DFT results

HSE06+D3(BJ) predicts that W_Hf near the interface of monolayer WS2 capped with amorphous HfO2 (site in the amorphous HfO2 film, 2.2 Å off interface 1, CN = 7 (O)) (remark: one site in one model; not converged with the cell's size; its depth differs with its charge; this method missed its lab check) has a vertical level for charge +1 → +2 above the VBM of monolayer WS2 of 0.65 eV, a Franck-Condon relaxation energy in charge state +2 after the vertical transition from +1 of 1.11 eV and a configuration-coordinate difference ΔQ between the +2 and +1 charge states of 3.2 amu^½ Å.
r2SCAN predicts that an O atom (bonded to 2 In and 2 Zn; 3.83 Å from the defect) at interstitial H (charge +1; as a hydroxyl; nearest metals In at 2.4 Å, Zn at 2.5 Å, Zn at 2.6 Å, In at 2.6 Å and In at 2.6 Å) in amorphous In-Ga-Zn oxide (In:Ga:Zn = 3:1:1) (remark: not checked against measurements; a learned potential made the glass; without the cell's charged background, about 0.2 eV higher per unit of positive charge; with the core hole its sign may differ) has a ΔEB(O 1s, initial state) with respect to the pristine-film O average of -0.05 eV and an initial-state ΔBE(O 1s) vs. the same atom without the defect of 0.26 eV.
HSE06 on r²SCAN geometries gives an In atom (bonded to 6 O at 2.07 to 2.35 Å) in InGaZnO4 (amorphous, quench rate = 3 K/ps) (no defects, quench #6) (remark: such values missed their lab check, which had only other elements; a learned potential made the glass) a ¹¹⁵In NMR quadrupolar coupling parameter C_Q of -253 MHz.
HSE06 gives a regular Si-Si bond with added H and F near the interface of Si4O5N2 on Si(001) (1.0 Å into the Si from interface 1) (remark: one site in one model; a metastable level; its rebonding leaves an atom further out short of a bond; the defect moves or rebonds away from this site; this method missed its lab check) a thermodynamic charge-state transition energy (+2/+1) from the top of the silicon valence band of 0.66 eV.
r²SCAN + one-dimensional multiphonon theory with HSE06 coupling predicts that the Mn(Ga)–H(i) center in hexagonal GaN (net spin moment: 4 μB for charge +1, 5 μB for charge 0) (remark: from an extrapolated curve; such values missed their lab check badly, and real capture can be far faster) has a direct multiphonon-emission cross section for valence-band hole capture at 300 K, q = 0 of 7.9e-15 cm².
PBEsol predicts that isolated W(ads) at step B (triangular microfacet) of Zr(0001) (remark: the same calculation in r2SCAN+rVV10 missed its lab check on metal adatoms; the adatom is metastable, as it's lower once it enters or rearranges the surface) has an atomic adsorption energy at the ascending step edge, relative to the free atom (negative if bound) of -7.684 eV.
RPBE ΔSCF on r²SCAN+rVV10 geometries gives a C atom (in CH2; bonded to 2 H, and to 3 Cu of the surface) of the adsorbed product of the step Me* → CH2* + H* (earlier: Me is adsorbed alone) on bare Cu(111) (coverage 1.14 per nm²) (remark: not checked against measurements; the product may have lower forms) a XPS chemical shift of C 1s vs. C bonded to 4 H in CH4(g) (adsorbate-free surface work function added) of -3.52 eV.
r²SCAN+rVV10 predicts that one CO2 molecule in a-As2Se3 (most favorable site in one cell, center to nearest glass atom 2.96 Å before insertion, shortest contact after insertion 3.15 Å for O–As, no thermal motion) (remark: a learned potential made the glass) has a largest harmonic wavenumber of the guest species with the host immobilized of 2380 1/cm, a 2nd highest harmonic eigenfrequency of the guest with the glass immobilised of 1340 1/cm, a rigid-host harmonic frequency ω of guest mode 3 (in descending order of frequency) of 620 1/cm, a 4th highest guest harmonic frequency in the frozen-host approximation of 590 1/cm, a 5th highest guest harmonic frequency in the frozen-host approximation of 130 1/cm and a 6th highest guest harmonic frequency in the frozen-host approximation of 110 1/cm.